formula & space group & case & theory & remark & mean atomic volume [Å^3/atom] \\
\hline
Hf$_4$SnS$_3$Se$_7$ & P3m1 & -0.8% [1$\bar{1}$00] uniaxial strain & PET-MAD-S 1.6+D3(BJ) (machine-learned potential) & - & 24.3 \\
C2HgN2Se2 & C2/m & - & r²SCAN+D3(BJ) & - & 21.4 \\
Mo$_2$Co$_3$Al & Cmmm & at 4 GPa & SevenNet-l3i5 (machine-learned potential) & - & 12.5 \\
selenium monosulfide (SeS) & P1 & - & rev-vdW-DF2 & doubtful: it relaxed to a cell whose proportions differ from the given one's by over 8% & 24.2 \\
Ag$_2$CdGeSeTe$_3$ & Ama2 & - & DFT-PBEsol & - & 29.8 \\
ZrNbSe4 & P2/m & +1.5% uniaxial strain along [001] & r²SCAN+rVV10 & - & 23.9 \\
Ti$_6$N$_6$TeS$_2$ & P$\bar{3}$1m & - & mBEEF & - & 12.7 \\
ZnAt$_2$ & I$\bar{4}$2d & - & DFT-PBEsol & - & 38.9 \\
Ti4NiAg & P4/mmm & -2% biaxial strain in the (110) plane & PET-OMat-S (machine-learned potential) & - & 15.7 \\
Hf$_2$Zr$_6$ON & Fm$\bar{3}$m & +0.5% [110] uniaxial strain & SevenNet-0 (machine-learned potential) & - & 18.8 \\
TiP$_2$O$_6$F$_2$ & P$\bar{3}$ & - & SevenNet-l3i5+D3(BJ) (machine-learned potential) & - & 13.3 \\
Al$_5$Ga$_3$P$_4$As$_4$ & P1 & -3% [100] uniaxial strain & GFN1-xTB (tight binding) & - & 17.6 \\
MgTaRuCu & F$\bar{4}$3m & - & DFT-PBEsol & - & 14.8 \\
InAl4As4Sb & I-4m2 & +0.8% biaxial strain in the (001) plane & MACE-MPA-0 (machine-learned potential) & - & 25.9 \\
CoPd$_5$ & R32 & - & PET-OMat-S (machine-learned potential) & - & 14.8 \\
AuBiO$_2$ & P6$_3$/mmc & - & DFT-PBEsol & - & 18.2 \\
Nb2RuCo3 & R-3m & +1.5% biaxial strain in the (0001) plane & MACE-MPA-0 (machine-learned potential) & - & 13.6 \\
Be$_2$Cd$_3$SSe$_4$ & I$\bar{4}$m2 & - & DFT (r2SCAN) & - & 23.0 \\
Mo6MnFeAl4C4 & Cm & +1.6% uniaxial strain along [010] & MACE-MPA-0 (machine-learned potential) & - & 12.6 \\
Gd$_2$S$_2$Te & P$\bar{3}$m1 & - & SOGGA & - & 25.8 \\
Ca$_6$Cd$_2$N & Fm$\bar{3}$m & biaxially strained by -0.5% in the (111) plane & DFT-PBEsol & - & 27.4 \\
KNp$_2$Te$_6$ & Immm & biaxially strained by +1% in the (001) plane & DFT (r2SCAN) & - & 36.0 \\
BaCr$_2$O$_5$ & Pmmn & +4.5% [001] uniaxial strain & MACE-MPA-0 (machine-learned potential) & doubtful: this method may have relaxed the cell to another structure than the given one & 15.3 \\
K$_3$VTe$_4$ & I$\bar{4}$3m & - & hybrid DFT (HSE06) & - & 38.7 \\